{"compound": "Sc₂Co", "space_group": "I4/mmm", "method": "r2SCAN + spin-orbit coupling", "orbital moments (spins along c, Sc) [μB]": -0.004, "orbital moments (spins along c, Co) [μB]": 0.042, "orbital moments (spins along a, Sc) [μB]": -0.003, "orbital moments (spins along a, Co) [μB]": 0.045}